Calculated properties

optB86b-vdW gives Ni3Sn-type lanthanum trialuminide (space group P63/mmc) (remark: doubtful) a DOS within ~0.2 eV of EF of 0.319 states/eV per atom.
AM05 gives RhPt2Al4 (space group R-3m) a DOS within ~0.2 eV of EF of 0.151 states/eV per atom.
r2SCAN+rVV10 gives NbCd2 (space group P6/mmm) a DOS within ~0.2 eV of EF of 0.889 states/eV per atom and an avg. Fermi velocity vF of 2.453 10⁵ m/s.
r2SCAN+rVV10 predicts that AuCu2Zn (space group Pmmm) (remark: doubtful: the average over energy may be far from the value at the Fermi level itself, and can even change the other way) has a DOS within ~0.2 eV of EF of 0.279 states/eV per atom.